First-principles data

[r²SCAN] Au3NbSeTe3 (R3m): hole effective mass (harmonic mean over directions) = 0.307 m_e, polycrystalline shear modulus in the Voigt-Reuss-Hill approximation = 17.61 GPa, E_Hill = 44.58 GPa, C11 = 54.10 GPa, C12 = 20.65 GPa
[HSE06] lithium trisilicate (No. 57) (remark: doubtful): hole effective mass (harmonic mean over directions) = 4.340 m_e
[AM05] Mg2MoN4W (No. 187): hole effective mass (harmonic mean over directions) = 0.391 m_e
[LDA (VWN)] Ac2Cl2Si (No. 164) (remark: doubtful): hole effective mass (harmonic mean over directions) = 0.937 m_e
[r2SCAN+D4] BaBr6LaNa (No. 143), (0001) biaxial strain, ε = +1% (remark: doubtful): hole effective mass (harmonic mean over directions) = 1.956 m_e
[r2SCAN+D3(BJ)] C10H12O8 (No. 2) (remark: doubtful): hole effective mass (harmonic mean over directions) = 5.504 m_e
[r²SCAN] As3Be4Na (No. 166): hole effective mass (harmonic mean over directions) = 0.337 m_e
[HSE06] AgCl2F4FrSn (No. 5), (001)-plane biaxial strain: +1.6%, cell clamped out of plane (remark: doubtful): hole effective mass (harmonic mean over directions) = 5.987 m_e
[PBEsol] SiGe (P-6m2), +0.75% biaxial strain in the (10-10) plane (remark: doubtful: the gap is so narrow that the bands may be inverted): hole effective mass (harmonic mean over directions) = 0.167 m_e
[PBEsol] strontium zinc oxide (No. 166), (10-10) biaxial strain, ε = +1%: hole effective mass (harmonic mean over directions) = 1.360 m_e, strain-induced change in total energy = 1.484 meV atom⁻¹, direction-averaged in-plane stress σip (positive for tension) = 1.373 GPa
[r²SCAN] Ge3SeSn2Te4 (No. 8): hole effective mass (harmonic mean over directions) = 0.134 m_e
[WC] NaCl-type barium oxide, +3% shear deformation between [001] and [110] (remark: doubtful): hole effective mass (harmonic mean over directions) = 0.998 m_e
[optPBE-vdW] silane (No. 217) (remark: doubtful): hole effective mass (harmonic mean over directions) = 1.469 m_e
[MS-PBEl] hafnium oxide (No. 60), -1.5% [001] uniaxial strain (remark: doubtful): hole effective mass (harmonic mean over directions) = 2.743 m_e
[PBEsol] CaIrO3-type gallium oxide: hole effective mass (harmonic mean over directions) = 1.250 m_e
[mTASK] GaAl4N5 (I4/m), -4.5% uniaxial strain along [100]: hole effective mass (harmonic mean over directions) = 0.553 m_e
[PBEsol] CaHMgP (No. 166), (0001)-plane biaxial strain: +2%, cell clamped out of plane: hole effective mass (harmonic mean over directions) = 0.378 m_e, strain-induced change in total energy = 6.193 meV atom⁻¹, direction-averaged in-plane stress σip (positive for tension) = 2.729 GPa
[HLE17] Ag3FO4S (No. 215), (001)-plane biaxial strain: -3.6%, cell clamped out of plane: hole effective mass (harmonic mean over directions) = 1.461 m_e
[rVV10] CClN (No. 59) (remark: doubtful): hole effective mass (harmonic mean over directions) = 4.195 m_e
[SCAN] Au2Cs2HfSe4 (No. 21): hole effective mass (harmonic mean over directions) = 0.631 m_e
[rVV10] PbSnS2 (Amm2): hole effective mass (harmonic mean over directions) = 0.228 m_e
[AM05] AgAs2BiSe6, sheet, on the lattice of AgP2BiSe6: hole effective mass (harmonic mean over directions) = 0.252 m_e
[HSE06+D3(BJ)] C10H5ClO3 (No. 2), P = 2 GPa (remark: doubtful): hole effective mass (harmonic mean over directions) = 5.824 m_e
[PBEsol] NaBaAgSnS4 (I-4): hole effective mass (harmonic mean over directions) = 1.042 m_e, polycrystalline shear modulus in the Voigt-Reuss-Hill approximation = 14.51 GPa, E_Hill = 38.88 GPa, C11 = 75.86 GPa, C12 = 37.62 GPa